Computed values

r2SCAN+rVV10 predicts that the etch step *CuF + *F → CuF2(g) (the Cu is an adatom, and takes F from the terrace) on Cu(111) with 1.1 F per nm² on its terrace (0.88 nm² cell) has a Cu-F separation at the saddle point (bond formed in the reaction) of 2.12 Å, a Cu–F separation at the saddle point (shortest of 3 bonds broken in the reaction) of 2.61 Å, a length of the longest of 3 scissile Cu-F bonds in the transition-state geometry of 4.65 Å and a lower limit of the imaginary vibrational frequency at the transition state of 73 cm-1.